1. NaO₂Y (space group #166): evGW@r2SCAN computed band gap E_g 7.26 eV